First-principles data

Crystal & Symmetry & Method & Bulk modulus [GPa] \\
\hline
monoclinic BaCuScSe3 & P2_1/m & r²SCAN+rVV10 & 54 \\
cubic Mg4Rh7Sb6 & Im-3m & r²SCAN & 130 \\
SrIrSi3 & I4mm & r²SCAN & 112 \\
LaYGa6 & P-6m2 & r²SCAN & 73 \\
cubic Cr4SiSe8 & F-43m & r²SCAN & 56 \\
hexagonal ZrCo6Si6 & P6/mmm & r²SCAN & 219 \\
tetragonal TmCo2Ge2 & I4/mmm & r²SCAN & 117 \\
rhombohedral Sc2PtAl3 & R-3m & r²SCAN & 121 \\